First-principles data

[r²SCAN+D3(BJ)] W4MoS10 in R3m, neutral S vacancy (site 6 of 10), 45-atom cell, from the pure elements: defect formation energy = 3.29 eV
[HSE06] Ge2Si5 in No. 119, neutral Ge self-interstitial, 70-atom cell, Ge-rich (remark: doubtful: it includes the strain energy of another functional's geometry): defect formation energy = 4.77 eV
[MS-PBEl] Pd9TiY2 in No. 123, neutral Y-site vacancy, 24-atom cell, from the pure elements (remark: doubtful: it includes the strain energy of another functional's geometry): defect formation energy = 5.50 eV
[LDA] Fe5Pt3 in No. 65, neutral antisite Fe on the Pt sublattice (next to 8 Fe and 4 Pt), 32-atom cell, Pt-rich (remark: doubtful: it includes the strain energy of another functional's geometry): defect formation energy = 1.11 eV